RbAu2Pb2 [C2/m] by DFT (r2SCAN) → lightness in the CIE L*a*b* color space 74, redness (a*) 3, color parameter b* -1, colour coordinate C* (CIELAB) 3
CrSi2 [I4/mmm] by DFT (r2SCAN) → lightness in the CIE L*a*b* color space 73, redness (a*) 1, color parameter b* -4, colour coordinate C* (CIELAB) 4
Y3PtZn3Ge2 [P-62m] by DFT (r2SCAN) → lightness in the CIE L*a*b* color space 74, redness (a*) 2, color parameter b* 1, colour coordinate C* (CIELAB) 3
MoNb [Pm-3m] by DFT (r2SCAN) → lightness in the CIE L*a*b* color space 79, redness (a*) 3, color parameter b* -3, colour coordinate C* (CIELAB) 4
NiPt3Zn4 [I4/mmm] by DFT (r2SCAN) → lightness in the CIE L*a*b* color space 80, redness (a*) 0.00, color parameter b* 5, colour coordinate C* (CIELAB) 5
HfMo2Ta [P4/mmm] by DFT (r2SCAN) → lightness in the CIE L*a*b* color space 74, redness (a*) 6, color parameter b* 3, colour coordinate C* (CIELAB) 7
Hf2SnZr [Cmcm] by DFT (r2SCAN) → lightness in the CIE L*a*b* color space 76, redness (a*) 2, color parameter b* 1, colour coordinate C* (CIELAB) 2
CuSe2Zn [Cm] by DFT (r2SCAN) → lightness in the CIE L*a*b* color space 35, redness (a*) 28, color parameter b* -3, colour coordinate C* (CIELAB) 29
BaCuNiSi [P-3m1] by DFT (r2SCAN) → lightness in the CIE L*a*b* color space 77, redness (a*) 1, color parameter b* 12, colour coordinate C* (CIELAB) 12
Nb5O8Sr [P4/m] by DFT (r2SCAN) → lightness in the CIE L*a*b* color space 69, redness (a*) -2, color parameter b* 0.00, colour coordinate C* (CIELAB) 2
CuGe2Sr [Cmcm] by DFT (r2SCAN) → lightness in the CIE L*a*b* color space 72, redness (a*) 2, color parameter b* 2, colour coordinate C* (CIELAB) 3
AuIrPt2 [R-3m] by DFT (r2SCAN) → lightness in the CIE L*a*b* color space 88, redness (a*) 0.00, color parameter b* 4, colour coordinate C* (CIELAB) 4
Al2CuZr6 [P-62m] by DFT (r2SCAN) → lightness in the CIE L*a*b* color space 80, redness (a*) 0.00, color parameter b* 4, colour coordinate C* (CIELAB) 4
Ho3Ir [Pnma] by DFT (r2SCAN) → lightness in the CIE L*a*b* color space 75, redness (a*) 2, color parameter b* 4, colour coordinate C* (CIELAB) 5
spinel CuRh2S4 by DFT (r2SCAN) → lightness in the CIE L*a*b* color space 71, redness (a*) 1, color parameter b* -7, colour coordinate C* (CIELAB) 7
Ge2Ni7Zn6 [Fd-3m] by DFT (r2SCAN) → lightness in the CIE L*a*b* color space 76, redness (a*) 4, color parameter b* 13, colour coordinate C* (CIELAB) 13